Computed values

SOI2 [P21/m] / r²SCAN+D3(BJ) / bulk modulus K 10 GPa
Y₃FeAl₅ [No. 189] / HSE06 (remark: not the ground state) / density of states within about 0.2 eV of the Fermi energy 0.289 states/eV per atom / spin polarization around the Fermi energy -7.86 % / maximum local spin moment 3.102 μB
sulfur (S) [No. 154], +1.5% biaxial strain parallel to (11-20) / r²SCAN+D3(BJ) / calculated direct gap E_g,dir 2.271 eV
LaMnNP [P4/nmm] / LDA (remark: doubtful) / lowest Γ-point phonon frequency excluding acoustic modes (imaginary reported as negative) 116.2 cm-1
YO₂ [No. 136] / PBEsol / density of states within about 0.2 eV of the Fermi energy 1.731 states/eV per atom
Pb3BeSSe3 [Cm] / MACE-MPA-0 (machine-learned potential) / cell volume per atom 29 Å³ per atom
ordered Hg₀.₄Mg₀.₆Se₀.₆Te₀.₄ [No. 8] / MACE-MPA-0 (machine-learned potential) / G_VRH 14.31 GPa / isotropic Young's modulus in the Voigt–Reuss–Hill (VRH) scheme 38.03 GPa / VRH Poisson's ratio 0.329 / longitudinal wave speed c_L in a polycrystal 3.311 km s⁻¹ / isotropic aggregate V_S 1.671 km s⁻¹ / Debye temperature from elastic wave velocities 177.0 K
V₃Te₄ [No. 12] / vdW-DF2 / density of states within about 0.2 eV of the Fermi energy 0.679 states/eV per atom / spin polarization around the Fermi energy 29.40 % / maximum local spin moment 2.164 μB